wurtzite BeO in P63mc, C dopant on an O site (CO); HSE06 (remark: this charge state isn't settled); d_min(C–Be), q = +1 1.89 Å; distance of the C atom from the lattice site, charge +1 0.02 Å; d_min(C–Be), q = 0 1.74 Å; distance of the C atom from the lattice site, charge 0 0.06 Å; d_min(C–Be), q = -1 1.68 Å; distance of the C atom from the lattice site, charge -1 0.11 Å